Simulation summary

Q: What does r2SCAN, of the electrons alone, at long wavelengths give for Te3O5F2 in P21?
A: The birefringence is 0.111 and the refractive index is 2.077.

Q: What does r2SCAN meta-GGA give for La2FePtO6 in C2/m?
A: The maximum on-site magnetic moment is 3.51 μ_B, the saturation magnetization is 0.37 T and the magnetic energy difference ΔE = E_other − E_FM (lowest-energy other order) is 27 meV per magnetic atom.

Task: estimate the r2SCAN meta-GGA result for TiBi2 in Fddd.
Answer: magnetization M 0.0 μ_B/atom

Q: What does r2SCAN meta-GGA give for BaMnS3 in P63/mmc?
A: The calculated minimum direct band gap is 0.22 eV.

Q: What does HSE06 hybrid DFT give for ZnInAsTe in Pmn21?
A: The calculated minimum direct band gap is 1.24 eV.

Task: estimate the r2SCAN meta-GGA result for Nb2O5 in Cm (non-spin-polarized).
Answer: E_f -2.9 eV per atom
In the lab, Nb2O5 (phase not stated) shows a formation enthalpy of -463.2 kcal/mol (298 K).

Task: estimate the HSE06 hybrid DFT result for SrCaZnBiAs in Cmc21.
Answer: E_f -0.9 eV per atom

Task: estimate the r2SCAN meta-GGA result for Ba2Y3Si2O8F5 in Pba2.
Answer: E_f -3.8 eV per atom

Q: What does phonons alone in r2SCAN, at 300 K give for KSnC3Sb in P-3m1?
A: The mean free path of conduction electrons at 300 K with the r2SCAN meta-GGA is 32.5 nm.

Task: estimate the DFT (PBEsol) result for Li3IrPd2 in P-6m2.
Answer: ρ_ph(300 K) along the most conductive axis 3.67 μΩ·cm, ratio of the largest to the smallest principal resistivity 38.22, Ziman resistivity ρ_e-ph at T = 77 K 0.93 μΩ·cm, Drude relaxation time at 300 K 22.0 fs, PBEsol plasma energy 6.40 eV and resistivity of a square wire of width 8 nm at 300 K 8.3 μΩ·cm

Task: estimate the r2SCAN meta-GGA result for BaPd3In2 in P6mm.
Answer: volume 22 Å³ per atom

Task: estimate the r2SCAN meta-GGA result for CaGeTe2 in R-3m.
Answer: optical dielectric constant 11.93, lowest optical phonon frequency ω_opt(Γ) 42 cm^-1 and ω_max(Γ) with LO–TO splitting 221 cm^-1

Task: estimate the r2SCAN+rVV10 result for RbAlH2F2 in P4/mmm.
Answer: E_f -2.0 eV per atom

Task: estimate the r2SCAN meta-GGA result for BaReN3 in R3m.
Answer: crystal density 8.56 g/cm³, formation energy with respect to competing phases 128 meV/atom and cohesive energy 5.36 eV per atom

Q: What does r2SCAN meta-GGA give for Na2BeCl4 in Pna21?
A: The optical dielectric constant is 2.39, the lowest optical phonon frequency ω_opt(Γ) is 29 cm^-1 and the ω_max(Γ) with LO–TO splitting is 606 cm^-1.

Task: estimate the r2SCAN meta-GGA result for NiSi4 in R-3m.
Answer: crystal density 3.48 g/cm³, formation energy with respect to competing phases 35 meV/atom, cohesive energy 4.84 eV per atom and electronic DOS g(E_F) 0.15 per eV per atom